Crystal	Case	Functional	Remark	A_iso(²⁹Si) [MHz]	²⁹Si anisotropic hyperfine parameter b (with A∥ = a + 2b) [MHz]
Si-I	complex of a substitutional Pd atom and a H interstitial, charge 0, spin 1/2, about C1 symmetry, nucleus: Si with 3 Si at 2.33 to 2.37 Å, 1 Pd at 2.41 Å and 1 H at 2.57 Å, with the most spin	DD-PBE0 on HSE06 geometries	the isotropic part lacks core polarization	-127	-26.9